Compound  System  Method  Wiberg bond index between Fe and the carboxyl O of the ligand  Fe–N(amino) WBI  Iron–hydroxo Wiberg bond order (WBO)  Smallest Fe–O(water) Wiberg bond index (WBI)  Largest Wiberg index between iron and any aqua ligand
[Fe(C2H4NO2)(OH)(H2O)3]+ in water  octahedral, sextet, ligand bound by 1 amine N and 1 carboxyl O; ligand, in any protonation state: glycinate  ωB97M-V/SMD//B3LYP-D4 with no outer waters  0.27  0.28  0.63  0.19  0.20